Calculated properties

Compound  System  Theory  Remark  Dopant solution energy per Ba atom, rock-salt BaO consumed and monoclinic HfO<sub>2</sub> released [eV per Ba]  Change in vacuum-level offset upon doping (face nearer the dopants minus far face) [eV]
isolated slab with 6 metal-atom layers built from bulk ferroelectric Pca21 HfO<sub>2</sub> in the (100) orientation  polarization axis c, 1×2 in-plane supercell, no surface passivation, 1 Hf replaced by Ba plus 1 O vacancy per 51 Å², substitution in the cation layer nearest the surface  r2SCAN+rVV10  not checked against measurements; the doped film is only metastable  -1.352  -1.96
free-standing (-111) slab of monoclinic (P21/c) Hf<sub>0.5</sub>Zr<sub>0.5</sub>O<sub>2</sub> with 6 cation layers  plane-by-plane Hf–Zr alternation, no passivation, Ba_Hf ×1 and V_O ×1 per 44 Å², dopants in the outermost cation plane  r2SCAN on r2SCAN+rVV10 geometries  not checked against measurements  -1.099  -1.83